Simulation summary

crystal	symmetry	system	method	result
Cu7InP16	P1	-	DFT (r2SCAN)	density 4.20 g/cm³; energy above competing phases 92 meV/atom; cohesive energy 3.59 eV/atom; states at Fermi level 0.09 per eV per atom
Cs2PtC2	P-3m1	-	DFT (r2SCAN)	net moment 0.00 μB/atom
Co8Mn3Si5	Pm-3m	copper dissolved at low concentration	DFT (r2SCAN)	heat of solution of Cu 0.59 eV; heat of solution of Cu at saturation 0.59 eV; change of volume by one atom of Cu 0.9 Å³; excess of the heat at saturation over that from the element 0.00 eV
BiInS2	R-3m	neutral Bi-site vacancy, Bi-rich conditions	DFT (r2SCAN)	defect formation energy 0.90 eV